First-principles data

Formula & Symmetry & Case & Method & Remark & Result \\
\hline
Ir & Fm-3m & free-standing 0.68 nm thick (110) film, 5 atomic layers, with 9.5 Cl atoms/nm² adsorbed in an ordered layer on the top face, 300 K, current along [001] & PBEsol + non-self-consistent spin-orbit coupling on rescaled r2SCAN geometries & not checked against measurements; functionals differ widely on its moments; the adsorbed atoms are so close that they probably repel and overlap & ballistic conductance per unit width 8.94 G₀/nm; ballistic conductance per unit area 1.02 ×10¹⁵ S/m²; area-normalized ballistic conductance relative to bulk 0.525; bulk-normalized conductivity (CRTA, same τ as bulk) 0.220; ballistic conductance ratio G/G_clean (same crystallographic direction) 0.950 \\
ruthenium aluminide (RuAl) & Pm-3m & isolated 0.75 nm thick (100) slab, 5-atomic-layer slab, Al termination on both surfaces, ordered Cl overlayer adsorbed on the upper one at a coverage of 5.6 atoms/nm², 300 K, current ∥ [010] & RPBE on rescaled r2SCAN geometries & not checked against measurements & ballistic electrical conductance per unit width with a rigid -0.2 eV shift of the Fermi level 8.46 G₀/nm; ballistic electrical conductance per unit width with a rigid -0.1 eV shift of the Fermi level 7.30 G₀/nm; ballistic electrical conductance per unit width with a rigid +0.1 eV shift of the Fermi level 4.73 G₀/nm; ballistic electrical conductance per unit width with a rigid +0.2 eV shift of the Fermi level 5.09 G₀/nm \\
molybdenum phosphide (MoP) & P-6m2 & isolated 1.78 nm thick (11-20) slab, 11 monolayers, 300 K, transport along [1-100] & RPBE on rescaled r2SCAN geometries & not checked against measurements; functionals differ widely on its moments & ballistic electrical conductance per unit width with a rigid -0.2 eV shift of the Fermi level 7.94 G₀/nm; ballistic electrical conductance per unit width with a rigid -0.1 eV shift of the Fermi level 8.47 G₀/nm; ballistic electrical conductance per unit width with a rigid +0.1 eV shift of the Fermi level 7.96 G₀/nm; ballistic electrical conductance per unit width with a rigid +0.2 eV shift of the Fermi level 6.68 G₀/nm \\
ruthenium (Ru) & P6_3/mmc & isolated 0.64 nm thick (0001) slab, 3 monolayers, 300 K, transport along [1-100] & RPBE on rescaled r2SCAN geometries & not checked against measurements & ballistic electrical conductance per unit width with a rigid -0.2 eV shift of the Fermi level 11.4 G₀/nm; ballistic electrical conductance per unit width with a rigid -0.1 eV shift of the Fermi level 11.8 G₀/nm; ballistic electrical conductance per unit width with a rigid +0.1 eV shift of the Fermi level 13.3 G₀/nm; ballistic electrical conductance per unit width with a rigid +0.2 eV shift of the Fermi level 13.8 G₀/nm \\
copper (Cu) & Fm-3m & isolated 0.76 nm thick (110) slab, 6 monolayers, 300 K, transport along [1-10] & r2SCAN & not checked against measurements & ballistic electrical conductance per unit width with a rigid -0.2 eV shift of the Fermi level 12.3 G₀/nm; ballistic electrical conductance per unit width with a rigid -0.1 eV shift of the Fermi level 12.7 G₀/nm; ballistic electrical conductance per unit width with a rigid +0.1 eV shift of the Fermi level 13.2 G₀/nm; ballistic electrical conductance per unit width with a rigid +0.2 eV shift of the Fermi level 12.6 G₀/nm \\
cobalt disilicide (CoSi2) & Fm-3m & isolated 3.99 nm thick (111) slab, atomic layers: 39, termination: Si on Co (both faces), unrelaxed first interlayer spacing: 0.77 Å, temperature: 300 K, current direction: [1-21] & r2SCAN & not checked against measurements & ballistic electrical conductance per unit width with a rigid -0.2 eV shift of the Fermi level 41.6 G₀/nm; ballistic electrical conductance per unit width with a rigid -0.1 eV shift of the Fermi level 39.6 G₀/nm; ballistic electrical conductance per unit width with a rigid +0.1 eV shift of the Fermi level 36.9 G₀/nm; ballistic electrical conductance per unit width with a rigid +0.2 eV shift of the Fermi level 34.4 G₀/nm \\
niobium (Nb) & Im-3m & isolated 1.41 nm thick (110) slab, 6 monolayers, 300 K, transport along [001] & PBEsol on rescaled r2SCAN geometries & not checked against measurements & ballistic electrical conductance per unit width with a rigid -0.2 eV shift of the Fermi level 34.1 G₀/nm; ballistic electrical conductance per unit width with a rigid -0.1 eV shift of the Fermi level 32.5 G₀/nm; ballistic electrical conductance per unit width with a rigid +0.1 eV shift of the Fermi level 28.7 G₀/nm; ballistic electrical conductance per unit width with a rigid +0.2 eV shift of the Fermi level 26.3 G₀/nm \\
TiN & Fm-3m & free-standing 1.1 nm thick (111) film, 9 atomic layers, both faces Ti-terminated, 300 K, current along [1-21] & r2SCAN & not checked against measurements; magnetic here, unlike the bulk, perhaps spuriously & ballistic electrical conductance per unit width with a rigid -0.2 eV shift of the Fermi level 8.18 G₀/nm; ballistic electrical conductance per unit width with a rigid -0.1 eV shift of the Fermi level 8.83 G₀/nm; ballistic electrical conductance per unit width with a rigid +0.1 eV shift of the Fermi level 9.32 G₀/nm; ballistic electrical conductance per unit width with a rigid +0.2 eV shift of the Fermi level 10.7 G₀/nm \\
copper dialuminide (CuAl2) & I4/mcm & isolated 3.96 nm thick (110) slab, atomic layers: 37, termination: Al on both faces, as-cut spacing to next Al layer: 1.35 Å, temperature: 300 K, transport direction: [001] & RPBE on rescaled r2SCAN geometries & not checked against measurements & ballistic electrical conductance per unit width with a rigid -0.2 eV shift of the Fermi level 42.7 G₀/nm; ballistic electrical conductance per unit width with a rigid -0.1 eV shift of the Fermi level 43.6 G₀/nm; ballistic electrical conductance per unit width with a rigid +0.1 eV shift of the Fermi level 45.2 G₀/nm; ballistic electrical conductance per unit width with a rigid +0.2 eV shift of the Fermi level 44.7 G₀/nm \\
tantalum (Ta) & Im-3m & isolated 1.17 nm thick (110) slab, 5 monolayers, 300 K, transport along [1-1-1] & r2SCAN & not checked against measurements & ballistic electrical conductance per unit width with a rigid -0.2 eV shift of the Fermi level 22.2 G₀/nm; ballistic electrical conductance per unit width with a rigid -0.1 eV shift of the Fermi level 19.9 G₀/nm; ballistic electrical conductance per unit width with a rigid +0.1 eV shift of the Fermi level 18.8 G₀/nm; ballistic electrical conductance per unit width with a rigid +0.2 eV shift of the Fermi level 19.2 G₀/nm \\
molybdenum (Mo) & Im-3m & isolated 1.78 nm thick (110) slab, 8-atomic-layer slab, ordered F adsorption on the top side at a coverage of 7.1 × 10¹⁴ atoms/cm², conduction along [1-1-1] at 300 K & RPBE on rescaled r2SCAN geometries & not checked against measurements & ballistic conductance per unit width 24.0 G₀/nm; ballistic conductance per unit area 1.04 ×10¹⁵ S/m²; area-normalized ballistic conductance relative to bulk 0.849; bulk-normalized conductivity (CRTA, same τ as bulk) 0.621; ballistic conductance ratio G/G_clean (same crystallographic direction) 0.786 \\
nickel monoaluminide (NiAl) & Pm-3m & isolated 1.07 nm thick (111) slab, 13-atomic-layer slab, Al termination on both surfaces, ordered F overlayer adsorbed on the upper one at a coverage of 7.1 atoms/nm², 300 K, current ∥ [10-1] & r2SCAN & not checked against measurements & ballistic electrical conductance per unit width with a rigid -0.2 eV shift of the Fermi level 10.5 G₀/nm; ballistic electrical conductance per unit width with a rigid -0.1 eV shift of the Fermi level 8.76 G₀/nm; ballistic electrical conductance per unit width with a rigid +0.1 eV shift of the Fermi level 10.2 G₀/nm; ballistic electrical conductance per unit width with a rigid +0.2 eV shift of the Fermi level 9.61 G₀/nm \\
platinum (Pt) & Fm-3m & isolated 2.26 nm thick (111) slab, 10 monolayers, 300 K, transport along [10-1] & PBEsol + non-self-consistent spin-orbit coupling & not checked against measurements & ballistic conductance per unit width 45.0 G₀/nm; ballistic conductance per unit area 1.54 ×10¹⁵ S/m²; area-normalized ballistic conductance relative to bulk 0.874; bulk-normalized conductivity (CRTA, same τ as bulk) 0.728 \\
gold (Au) & Fm-3m & isolated 4.05 nm thick (111) slab, 17 monolayers, 300 K, transport along [10-1] & RPBE on rescaled r2SCAN geometries & not checked against measurements & ballistic conductance per unit width 45.6 G₀/nm; ballistic conductance per unit area 0.857 ×10¹⁵ S/m²; area-normalized ballistic conductance relative to bulk 0.982; bulk-normalized conductivity (CRTA, same τ as bulk) 0.945 \\
rhodium (Rh) & Fm-3m & isolated 1.76 nm thick (111) slab, 8-atomic-layer slab, ordered H adsorption on the top side at a coverage of 8 × 10¹⁴ atoms/cm², conduction along [1-21] at 300 K & PBEsol on rescaled r2SCAN geometries & not checked against measurements; functionals differ widely on its moments & ballistic conductance per unit width 38.5 G₀/nm; ballistic conductance per unit area 1.71 ×10¹⁵ S/m²; area-normalized ballistic conductance relative to bulk 0.736; bulk-normalized conductivity (CRTA, same τ as bulk) 0.566 \\
scandium trialuminide (Al3Sc) & Pm-3m & isolated 1.02 nm thick (100) slab, 5-atomic-layer slab, Al termination on both surfaces, ordered F overlayer adsorbed on the upper one at a coverage of 6 atoms/nm², 300 K, current ∥ [011] & r2SCAN & not checked against measurements & ballistic electrical conductance per unit width with a rigid -0.2 eV shift of the Fermi level 5.68 G₀/nm; ballistic electrical conductance per unit width with a rigid -0.1 eV shift of the Fermi level 5.42 G₀/nm; ballistic electrical conductance per unit width with a rigid +0.1 eV shift of the Fermi level 4.55 G₀/nm; ballistic electrical conductance per unit width with a rigid +0.2 eV shift of the Fermi level 5.78 G₀/nm \\